Calculated properties

| Formula | Symmetry | Theory | Result |
|---|---|---|---|
| tetragonal ZrCoPt2 | I4/mmm, tetragonal | r2SCAN + spin-orbit coupling | Pt orbital moment for magnetization along the c axis 0.031 μB; zirconium orbital moment m_orb for S ∥ a -0.020 μB |
| hexagonal HfFeAl | P-62m, hexagonal | r2SCAN + spin-orbit coupling | Hf orbital moment for magnetization along the c axis -0.018 μB; hafnium orbital moment m_orb for S ∥ a -0.014 μB |
| VCo2Rh | P4/mmm | r2SCAN + spin-orbit coupling | rhodium orbital moment m_orb for S ∥ a 0.010 μB |
| orthorhombic MnAl2 | Cmcm, orthorhombic | r2SCAN + spin-orbit coupling | manganese orbital moment m_orb for S ∥ a 0.021 μB; Mn orbital moment for magnetization along the c axis 0.019 μB |
| orthorhombic VMn2Si6 | C222, orthorhombic | r2SCAN + spin-orbit coupling | Mn orbital magnetic moment (spin quantization axis along b) -0.002 μB; manganese orbital moment m_orb for S ∥ a 0.004 μB |
| tetragonal ScNiPt2 | P4/mmm, tetragonal | r2SCAN + spin-orbit coupling | Ni orbital moment for magnetization along the c axis 0.029 μB; Pt orbital moment for magnetization along the c axis 0.030 μB; nickel orbital moment m_orb for S ∥ a 0.010 μB |
| tetragonal FeRh3Al4 | P4/mmm, tetragonal | r2SCAN + spin-orbit coupling | Fe orbital moment for magnetization along the c axis 0.029 μB; iron orbital moment m_orb for S ∥ a 0.037 μB |
| MnPd4Cu2Te | R-3m | r2SCAN + spin-orbit coupling | Mn orbital moment for magnetization along the c axis 0.013 μB; manganese orbital moment m_orb for S ∥ a 0.015 μB |
| monoclinic RbPbMnCl5 | C2/c, monoclinic | r2SCAN + spin-orbit coupling | orbital moment of Mn with magnetisation in the [1 0 0.13] direction 0.005 μB; Mn orbital magnetic moment (spin quantization axis along b) 0.005 μB |
| tetragonal Y2MnO4(AsO4) | I-4m2, tetragonal | r2SCAN + spin-orbit coupling | orbital moment of Mn with magnetisation in the [0.06 0 1] direction -0.027 μB |
| monoclinic Hf2Mn | C2/m, monoclinic | r2SCAN + spin-orbit coupling | orbital magnetic moment of manganese with spins along [1 0 −3] -0.031 μB |
| NbMn4P2 | P42/mnm | r2SCAN + spin-orbit coupling | Mn orbital moment for magnetization along the c axis 0.023 μB; manganese orbital moment m_orb for S ∥ a 0.019 μB |
| orthorhombic Ti2In | Cmcm, orthorhombic | r2SCAN + spin-orbit coupling | orbital moment of In with magnetisation in the [1 0.19 0] direction -0.002 μB; orbital magnetic moment of indium with spins along [4 −1 0] 0.000 μB |
| orthorhombic Co3Ir | Pnma, orthorhombic | r2SCAN + spin-orbit coupling | Ir orbital magnetic moment (spin quantization axis along b) 0.036 μB; Ir orbital moment for magnetization along the c axis 0.089 μB |
| SrNi2Pt3 | P6/mmm | r2SCAN + spin-orbit coupling | nickel orbital moment m_orb for S ∥ a 0.020 μB |
| BaSr2Fe2N4 | Immm | r2SCAN + spin-orbit coupling | orbital moment of Fe with magnetisation in the [0.04 1 0] direction 0.030 μB; Fe orbital moment for magnetization along the c axis 0.034 μB |
| hexagonal Fe3Si (triiron silicide) | P63/mmc, hexagonal | r2SCAN + spin-orbit coupling | Fe orbital moment for magnetization along the c axis 0.053 μB; Si orbital moment for magnetization along the c axis -0.003 μB; iron orbital moment m_orb for S ∥ a 0.054 μB; silicon orbital moment m_orb for S ∥ a -0.002 μB |
| tetragonal SrFeRhSi2 | I-4m2, tetragonal | r2SCAN + spin-orbit coupling | Rh orbital magnetic moment (spin quantization axis along b) 0.001 μB; orbital moment of Fe with magnetisation in the [1 0 −0.04] direction 0.062 μB; orbital moment of Rh with magnetisation in the [1 0 −0.04] direction -0.002 μB |
| tetragonal TaWNi14 | P4/mmm, tetragonal | r2SCAN + spin-orbit coupling | W orbital magnetic moment (spin quantization axis along b) 0.002 μB; tungsten orbital moment m_orb for S ∥ a 0.001 μB |
| orthorhombic La2Mg4CoPd | Amm2, orthorhombic | r2SCAN + spin-orbit coupling | cobalt orbital moment m_orb for S ∥ a 0.078 μB; palladium orbital moment m_orb for S ∥ a 0.001 μB |
| tetragonal YFe(AsO4)2 | I-4m2, tetragonal | r2SCAN + spin-orbit coupling | orbital magnetic moment of iron with spins along [110] 0.018 μB; Fe orbital moment for magnetization along the c axis 0.017 μB |
| tetragonal Cs2CrCl5 | P4/mmm, tetragonal | r2SCAN + spin-orbit coupling | Cr orbital moment for magnetization along the c axis -0.012 μB |
| monoclinic MnAu4Al | C2/m, monoclinic | r2SCAN + spin-orbit coupling | orbital magnetic moment of manganese with spins along [301] 0.004 μB; Mn orbital magnetic moment (spin quantization axis along b) 0.000 μB |
| Fe7Co | C2/m | r2SCAN + spin-orbit coupling | orbital moment of Co with magnetisation in the [1 0 0.22] direction 0.071 μB; orbital moment of Co with magnetisation in the [0.14 0 1] direction 0.070 μB |
| tetragonal Cr2Ni9Ga | P4/mmm, tetragonal | r2SCAN + spin-orbit coupling | Cr orbital moment for magnetization along the c axis 0.004 μB; chromium orbital moment m_orb for S ∥ a 0.004 μB |
| tetragonal Fe3Al (triiron aluminide) | I4/mmm, tetragonal | r2SCAN + spin-orbit coupling | Al orbital moment for magnetization along the c axis -0.001 μB; aluminum orbital moment m_orb for S ∥ a -0.002 μB |
| Hf3ZrCo2 | Fmm2 | r2SCAN + spin-orbit coupling | Co orbital magnetic moment (spin quantization axis along b) 0.042 μB |
| CoIr2Te6 | C2/m | r2SCAN + spin-orbit coupling | orbital moment of Co with magnetisation in the [1 0 0.89] direction 0.067 μB; orbital moment of Ir with magnetisation in the [1 0 0.89] direction 0.001 μB |
| orthorhombic V6CrRh | Cmmm, orthorhombic | r2SCAN + spin-orbit coupling | orbital moment of Cr with magnetisation in the [−0.94 1 0] direction -0.003 μB |
| monoclinic Sc2Fe2Ge2C | C2/m, monoclinic | r2SCAN + spin-orbit coupling | orbital magnetic moment of iron with spins along [201] 0.057 μB; Fe orbital magnetic moment (spin quantization axis along b) 0.035 μB |
| tetragonal La2MnGa10 | I4/mmm, tetragonal | r2SCAN + spin-orbit coupling | Mn orbital moment for magnetization along the c axis 0.003 μB; lanthanum orbital moment m_orb for S ∥ a -0.006 μB; manganese orbital moment m_orb for S ∥ a 0.027 μB |
| Ca3FeN3 | Cmcm | r2SCAN + spin-orbit coupling | iron orbital moment m_orb for S ∥ a 0.031 μB |